## HfCoGe2 (#129)
DFT (PBEsol) results
cell volume per atom: 15.3 Å^3/atom

## Ti2NbCo (#65)
hybrid DFT (HSE06) results
cell volume per atom: 15.1 Å^3/atom